Computed values

According to Boltzmann equation in r2SCAN+rVV10, ZnBe3Se4 [P-43m] (temperature: 300) has a r2SCAN BTE lattice thermal conductivity at 300 K, averaged over x, y and z of 28.73 W/(m K), a lattice thermal conductivity along the least conductive direction at 300 K (dispersion-corrected r2SCAN) of 28.7 W/(m K), a κ_L anisotropy (max/min) at 300 K from the r²SCAN phonon BTE of 1.00, an average phonon broadening relative to mode frequency at 300 K from the BTE with the r2SCAN functional of 0.48 % and a ratio of coherence conductivity κ_c to total lattice thermal conductivity κ_L at 300 K (BTE with the r2SCAN functional) of 0.65 %.
According to Boltzmann equation in r2SCAN, SrSi4O9 [P-6c2] (temperature: 300) has a r2SCAN BTE lattice thermal conductivity at 300 K, averaged over x, y and z of 3.55 W/(m K), a smallest principal value of the lattice thermal conductivity tensor at 300 K calculated with the r²SCAN functional of 2.17 W/(m K), a ratio of the largest to the smallest principal lattice thermal conductivity at 300 K calculated with r2SCAN of 2.9, a mean relative phonon linewidth at 300 K (r2SCAN) of 2.3 % and a ratio of coherence conductivity κ_c to total lattice thermal conductivity κ_L at 300 K (BTE with the r2SCAN functional) of 21.71 %.
According to Boltzmann equation in r2SCAN, KLa2Ga3Ge5As4O2 [P21/m] (temperature: 300) has a r2SCAN BTE lattice thermal conductivity at 300 K, averaged over x, y and z of 6.46 W/(m K), a smallest principal value of the lattice thermal conductivity tensor at 300 K calculated with the r²SCAN functional of 2.12 W/(m K), a ratio of the largest to the smallest principal lattice thermal conductivity at 300 K calculated with r2SCAN of 4.3, a mean relative phonon linewidth at 300 K (r2SCAN) of 1.0 % and a ratio of coherence conductivity κ_c to total lattice thermal conductivity κ_L at 300 K (BTE with the r2SCAN functional) of 4.21 %.
At the Boltzmann equation in r2SCAN+rVV10 level, ZrSn2Se4 [Pbam] (temperature: 300) shows a r2SCAN BTE lattice thermal conductivity at 300 K, averaged over x, y and z of 1.16 W/(m K), an average phonon broadening relative to mode frequency at 300 K from the BTE with the r2SCAN functional of 2.94 % and a ratio of coherence conductivity κ_c to total lattice thermal conductivity κ_L at 300 K (BTE with the r2SCAN functional) of 9.02 %.
At the Boltzmann equation in r2SCAN level, Cd5OS4 [I-4m2] shows a r2SCAN BTE lattice thermal conductivity at 300 K, averaged over x, y and z of 5.89 W/(m K), a worst-direction phonon thermal conductivity k_ph at 300 K (Boltzmann transport, r2SCAN) of 4.33 W/(m K), a κ_L anisotropy (max/min) at 300 K from the r²SCAN phonon BTE of 1.54, an average phonon broadening relative to mode frequency at 300 K from the BTE with the r2SCAN functional of 1.27 % and a ratio of coherence conductivity κ_c to total lattice thermal conductivity κ_L at 300 K (BTE with the r2SCAN functional) of 2.04 %.
At the Boltzmann equation in r2SCAN level, CdTe2 [Pa-3] (temperature: 300) shows a r2SCAN BTE lattice thermal conductivity at 300 K, averaged over x, y and z of 0.71 W/(m K), a worst-direction phonon thermal conductivity k_ph at 300 K (Boltzmann transport, r2SCAN) of 0.71 W/(m K), a κ_L anisotropy (max/min) at 300 K from the r²SCAN phonon BTE of 1.00 and a mean relative phonon linewidth at 300 K (r2SCAN) of 7.7 %.
At the Boltzmann equation in r2SCAN+rVV10 level, K2HgZn2SnTe6 [C2/c] (temperature: 300) shows a r2SCAN BTE lattice thermal conductivity at 300 K, averaged over x, y and z of 0.28 W/(m K), a worst-direction phonon thermal conductivity k_ph at 300 K (Boltzmann transport, r2SCAN) of 0.21 W/(m K), a κ_L anisotropy (max/min) at 300 K from the r²SCAN phonon BTE of 1.60, a mean phonon Γ/ω (r2SCAN+vdW, 300 K) of 6.5 % and a coherence fraction κ_C/(κ_P + κ_C) at 300 K in vdW-corrected r2SCAN of 52 %.
According to Boltzmann equation in r2SCAN, cubic GaN (temperature: 300, grain: 2) has a r2SCAN BTE lattice thermal conductivity at 300 K, averaged over x, y and z of 223.79 W/(m K), a worst-direction phonon thermal conductivity k_ph at 300 K (Boltzmann transport, r2SCAN) of 223.79 W/(m K), a κ_L anisotropy (max/min) at 300 K from the r²SCAN phonon BTE of 1.00, an average phonon broadening relative to mode frequency at 300 K from the BTE with the r2SCAN functional of 0.16 %, a ratio of coherence conductivity κ_c to total lattice thermal conductivity κ_L at 300 K (BTE with the r2SCAN functional) of 0.55 % and an orientationally averaged lattice thermal conductivity κ_lat for 2 nm grains at 300 K from the Boltzmann transport equation with r2SCAN of 3.28 W/(m K). In experiments on GaN (P63mc), the thermal conductivity is 220 W/(m K).
According to Boltzmann equation in r2SCAN, Be2ZnPo3 [Fdd2] (temperature: 300) has a r2SCAN BTE lattice thermal conductivity at 300 K, averaged over x, y and z of 11.07 W/(m K), a worst-direction phonon thermal conductivity k_ph at 300 K (Boltzmann transport, r2SCAN) of 9.52 W/(m K), a κ_L anisotropy (max/min) at 300 K from the r²SCAN phonon BTE of 1.29, an average phonon broadening relative to mode frequency at 300 K from the BTE with the r2SCAN functional of 0.76 % and a ratio of coherence conductivity κ_c to total lattice thermal conductivity κ_L at 300 K (BTE with the r2SCAN functional) of 2.12 %.
At the Boltzmann equation in r2SCAN+D4 level, Lu2GeI2 [R-3m] (temperature: 300) shows a r2SCAN BTE lattice thermal conductivity at 300 K, averaged over x, y and z of 4.85 W/(m K), a worst-direction phonon thermal conductivity k_ph at 300 K (Boltzmann transport, r2SCAN) of 0.59 W/(m K), a κ_L anisotropy (max/min) at 300 K from the r²SCAN phonon BTE of 11.88, an average phonon broadening relative to mode frequency at 300 K from the BTE with the r2SCAN functional of 0.77 % and a ratio of coherence conductivity κ_c to total lattice thermal conductivity κ_L at 300 K (BTE with the r2SCAN functional) of 0.84 %.
At the Boltzmann equation in r2SCAN level, Cs2AgIn3Te6 [C2/c] (temperature: 300) shows a r2SCAN BTE lattice thermal conductivity at 300 K, averaged over x, y and z of 0.24 W/(m K), a worst-direction phonon thermal conductivity k_ph at 300 K (Boltzmann transport, r2SCAN) of 0.19 W/(m K), a κ_L anisotropy (max/min) at 300 K from the r²SCAN phonon BTE of 1.47, a mean relative phonon linewidth at 300 K (r2SCAN) of 6.7 % and a proportion of the phonon thermal conductivity due to interband tunnelling at 300 K in r2SCAN of 53 %.
According to Boltzmann equation in r2SCAN, B6TeO12 [R-3] (temperature: 300) has a r2SCAN BTE lattice thermal conductivity at 300 K, averaged over x, y and z of 4.79 W/(m K), a smallest principal value of the lattice thermal conductivity tensor at 300 K calculated with the r²SCAN functional of 4.73 W/(m K), a ratio of the largest to the smallest principal lattice thermal conductivity at 300 K calculated with r2SCAN of 1, a mean relative phonon linewidth at 300 K (r2SCAN) of 1.7 % and a ratio of coherence conductivity κ_c to total lattice thermal conductivity κ_L at 300 K (BTE with the r2SCAN functional) of 7.61 %.
According to Boltzmann equation in r2SCAN, NaRhGeO4 [P21/m] (temperature: 300) has a r2SCAN BTE lattice thermal conductivity at 300 K, averaged over x, y and z of 12.15 W/(m K), a smallest principal value of the lattice thermal conductivity tensor at 300 K calculated with the r²SCAN functional of 2.66 W/(m K), a ratio of the largest to the smallest principal lattice thermal conductivity at 300 K calculated with r2SCAN of 6.8, a mean relative phonon linewidth at 300 K (r2SCAN) of 1.5 % and a ratio of coherence conductivity κ_c to total lattice thermal conductivity κ_L at 300 K (BTE with the r2SCAN functional) of 3.39 %.
At the Boltzmann equation in r2SCAN level, PdVB5P6O26 [P2] (temperature: 300) shows a r2SCAN BTE lattice thermal conductivity at 300 K, averaged over x, y and z of 11.55 W/(m K), a smallest principal value of the lattice thermal conductivity tensor at 300 K calculated with the r²SCAN functional of 4.01 W/(m K), a ratio of the largest to the smallest principal lattice thermal conductivity at 300 K calculated with r2SCAN of 4, a mean relative phonon linewidth at 300 K (r2SCAN) of 0.9 % and a ratio of coherence conductivity κ_c to total lattice thermal conductivity κ_L at 300 K (BTE with the r2SCAN functional) of 5.46 %.
According to Boltzmann equation in r2SCAN, HgCdTe2 [R3m] has a r2SCAN BTE lattice thermal conductivity at 300 K, averaged over x, y and z of 1.37 W/(m K), a worst-direction phonon thermal conductivity k_ph at 300 K (Boltzmann transport, r2SCAN) of 1.25 W/(m K), a κ_L anisotropy (max/min) at 300 K from the r²SCAN phonon BTE of 1.15, an average phonon broadening relative to mode frequency at 300 K from the BTE with the r2SCAN functional of 5.30 % and a ratio of coherence conductivity κ_c to total lattice thermal conductivity κ_L at 300 K (BTE with the r2SCAN functional) of 5.00 %.
At the Boltzmann equation in r2SCAN level, NaZn2ScO4 [R-3m] (temperature: 300) shows a r2SCAN BTE lattice thermal conductivity at 300 K, averaged over x, y and z of 12.87 W/(m K), a smallest principal value of the lattice thermal conductivity tensor at 300 K calculated with the r²SCAN functional of 6.84 W/(m K), a ratio of the largest to the smallest principal lattice thermal conductivity at 300 K calculated with r2SCAN of 2.3, a mean relative phonon linewidth at 300 K (r2SCAN) of 1.9 % and a ratio of coherence conductivity κ_c to total lattice thermal conductivity κ_L at 300 K (BTE with the r2SCAN functional) of 2.08 %.
At the Boltzmann equation in r2SCAN+rVV10 level, CsKIn2Sb8 [P2] (temperature: 300) shows a r2SCAN BTE lattice thermal conductivity at 300 K, averaged over x, y and z of 0.50 W/(m K), a worst-direction phonon thermal conductivity k_ph at 300 K (Boltzmann transport, r2SCAN) of 0.22 W/(m K), a κ_L anisotropy (max/min) at 300 K from the r²SCAN phonon BTE of 3.60, an average phonon broadening relative to mode frequency at 300 K from the BTE with the r2SCAN functional of 5.00 % and a ratio of coherence conductivity κ_c to total lattice thermal conductivity κ_L at 300 K (BTE with the r2SCAN functional) of 15.00 %.
At the Boltzmann equation in r2SCAN level, VW6O12 [R3] (temperature: 300, grain: 50) (remark: without scattering by spins) shows a r2SCAN BTE lattice thermal conductivity at 300 K, averaged over x, y and z of 14.19 W/(m K), a worst-direction phonon thermal conductivity k_ph at 300 K (Boltzmann transport, r2SCAN) of 11.13 W/(m K), a κ_L anisotropy (max/min) at 300 K from the r²SCAN phonon BTE of 1.82 and an orientationally averaged lattice thermal conductivity κ_lat for 50 nm grains at 300 K from the Boltzmann transport equation with r2SCAN of 3.59 W/(m K).
At the Boltzmann equation in r2SCAN level, MgZn2Sb3 [P21/c] (temperature: 300) shows a r2SCAN BTE lattice thermal conductivity at 300 K, averaged over x, y and z of 1.29 W/(m K), a worst-direction phonon thermal conductivity k_ph at 300 K (Boltzmann transport, r2SCAN) of 1.09 W/(m K), a κ_L anisotropy (max/min) at 300 K from the r²SCAN phonon BTE of 1.40, an average phonon broadening relative to mode frequency at 300 K from the BTE with the r2SCAN functional of 4.73 % and a ratio of coherence conductivity κ_c to total lattice thermal conductivity κ_L at 300 K (BTE with the r2SCAN functional) of 14.55 %.
At the Boltzmann equation in r2SCAN+rVV10 level, ReTeS [F-43m] (temperature: 300) shows a r2SCAN BTE lattice thermal conductivity at 300 K, averaged over x, y and z of 13.09 W/(m K), a worst-direction phonon thermal conductivity k_ph at 300 K (Boltzmann transport, r2SCAN) of 13.09 W/(m K), a κ_L anisotropy (max/min) at 300 K from the r²SCAN phonon BTE of 1.00, an average phonon broadening relative to mode frequency at 300 K from the BTE with the r2SCAN functional of 0.30 % and a ratio of coherence conductivity κ_c to total lattice thermal conductivity κ_L at 300 K (BTE with the r2SCAN functional) of 1.00 %.
According to Boltzmann equation in r2SCAN+rVV10, Te3S [P3121] (temperature: 300) has a r2SCAN BTE lattice thermal conductivity at 300 K, averaged over x, y and z of 1.10 W/(m K), a worst-direction phonon thermal conductivity k_ph at 300 K (Boltzmann transport, r2SCAN) of 0.84 W/(m K), a κ_L anisotropy (max/min) at 300 K from the r²SCAN phonon BTE of 1.95, an average phonon broadening relative to mode frequency at 300 K from the BTE with the r2SCAN functional of 2.23 % and a ratio of coherence conductivity κ_c to total lattice thermal conductivity κ_L at 300 K (BTE with the r2SCAN functional) of 10.25 %.
At the Boltzmann equation in r2SCAN+rVV10 level, RbIn5Te8 [I-4m2] (temperature: 300) shows a r2SCAN BTE lattice thermal conductivity at 300 K, averaged over x, y and z of 0.30 W/(m K), a worst-direction phonon thermal conductivity k_ph at 300 K (Boltzmann transport, r2SCAN) of 0.27 W/(m K), a κ_L anisotropy (max/min) at 300 K from the r²SCAN phonon BTE of 1.35, an average phonon broadening relative to mode frequency at 300 K from the BTE with the r2SCAN functional of 7.89 % and a ratio of coherence conductivity κ_c to total lattice thermal conductivity κ_L at 300 K (BTE with the r2SCAN functional) of 35.87 %.
According to Boltzmann equation in r2SCAN, LaBiTh2O4 [P4/nmm] (temperature: 300) has a r2SCAN BTE lattice thermal conductivity at 300 K, averaged over x, y and z of 6.10 W/(m K), a smallest principal value of the lattice thermal conductivity tensor at 300 K calculated with the r²SCAN functional of 2.43 W/(m K), a ratio of the largest to the smallest principal lattice thermal conductivity at 300 K calculated with r2SCAN of 3.3, a mean relative phonon linewidth at 300 K (r2SCAN) of 2.0 % and a ratio of coherence conductivity κ_c to total lattice thermal conductivity κ_L at 300 K (BTE with the r2SCAN functional) of 3.61 %.
At the Boltzmann equation in r2SCAN+rVV10 level, Ag3AuSb4Te4 [Pc] (temperature: 300) shows a r2SCAN BTE lattice thermal conductivity at 300 K, averaged over x, y and z of 1.25 W/(m K), a worst-direction phonon thermal conductivity k_ph at 300 K (Boltzmann transport, r2SCAN) of 0.78 W/(m K), a κ_L anisotropy (max/min) at 300 K from the r²SCAN phonon BTE of 2.04, an average phonon broadening relative to mode frequency at 300 K from the BTE with the r2SCAN functional of 1.97 % and a ratio of coherence conductivity κ_c to total lattice thermal conductivity κ_L at 300 K (BTE with the r2SCAN functional) of 8.73 %.